We ran HSE06 on r²SCAN geometries on an O atom (bonded to 4 Zn; 2.89 Å from the defect) at an O vacancy (charge 0; the missing O was bonded to 1 Ga and 2 Zn; nearest metals Zn at 1.6 Å, Ga at 1.7 Å, Zn at 1.8 Å, Zn at 2.7 Å and Zn at 3.3 Å) in a-InGaZnO4 (remark: such values missed their lab check; a learned potential made the glass) and found that its quadrupole coupling C_Q of ¹⁷O is -1.50 MHz.